Simulation summary

1. bare RuAl(110), surface Ru atom (bonded to H, 6 Al and 4 Ru, and to B of the adsorbate; 0.1 Å above the adsorbate-free surface's top heavy atom; one of 2 alike) beside intact adsorbed BH3, coverage 1.00 per nm²: RPBE ΔSCF on r²SCAN+rVV10 geometries (remark: its lab check passed, but had no case like this; partly dissociated, with a bond stretched by over 18%; its calibration, in a metal, may not carry over) ruthenium 3d5/2 electron binding energy below the Fermi level after calibration against a single experimental peak 279.06 eV
2. Ru(0001), with a quarter layer of O in hcp hollows (2×2), surface Ru atom (bonded to H and 9 Ru; 1.2 Å below the adsorbate-free surface's top heavy atom; one of 2 alike) beside intact adsorbed SiMe3(NHSiMe3), coverage 0.99 per nm²: RPBE ΔSCF on r²SCAN+rVV10 geometries (remark: its lab check passed, but had no case like this) ruthenium 3d5/2 electron binding energy below the Fermi level after calibration against a single experimental peak 279.60 eV, binding energy offset of the ruthenium 3d5/2 photoemission peak from the substrate's own peak -0.40 eV